Task: estimate the DFT (PBEsol) result for the band of the bend of OH bonded to Si (mixed with the Si-O stretch of OH bonded to Si; motion of the slab's own bonds; the 3rd highest in wavenumber of 3 such; 2 modes per cell) at the reacting site before the step Hf-O-H* + ZrCl4 → Hf-O-ZrCl3* + HCl (earlier: HfCl4 binds at O-H and loses Cl as HCl, then H2O replaces the grafted group's Cl with OH, releasing HCl (three times)) on low-cristobalite SiO2(101) (single-silanol coverage: 4.9 nm⁻²) (in-plane cell area of 1.6 nm²) (remark: not checked against measurements).
Answer: integrated IR absorption intensity per cell, polarised along the surface normal 29 km/mol